{"compound": "hexagonal GeO₂", "system": "Y–vacancy defect pair (YGe–VO), charge 0, spin 1/2, about C1 symmetry, nucleus: Ge with 3 O at 1.77 to 1.82 Å, with the most spin", "method": "hybrid DFT (HSE06)", "remark": "this charge is never the stable one; the isotropic part lacks core polarization", "⁷³Ge A-tensor principal component with the smallest absolute value [MHz]": -682, "⁷³Ge hyperfine principal value A_2 (ordered by magnitude) [MHz]": -682, "germanium-73 hyperfine interaction along the principal axis of strongest coupling [MHz]": -745}